Computed values

Formula & Space group & Theory & E_form [eV/atom] \\
\hline
ordered In0.5Ga0.5Sb & Ima2 & GGA-PBE & -0.12 \\
Be3In & P-6m2 & GGA-PBEsol & 0.66 \\
ordered Sn0.1Si0.9 & R3m & GGA-PBE & 0.07 \\
NaCuNiO2 & Pnma & PBE+U & -0.94 \\